First-principles data

Within r²SCAN, Rb2HOBr (P21/m) is found to have a cell volume per atom of 26 Å3/atom. Within PET-OMat-S (machine-learned potential), LaGaSe2 (Pmn21) is found to have a ΔEf of -1.4 eV atom⁻¹.